Computed values

non-crystalline InGaZnO$_{4}$, Ga atom (bonded to 4 O; 3.70 Å from the defect) at an O vacancy (charge +2; the missing O was bonded to 3 In and 1 Ga; nearest metals In at 2.2 Å, Ga at 2.2 Å, In at 2.4 Å, In at 2.9 Å and Zn at 3.5 Å); DFT (r2SCAN) (remark: such values missed their lab check; a learned potential made the glass); quadrupole coupling C_Q of ⁷¹Ga: -13.7 MHz; field-gradient asymmetry η: 0.65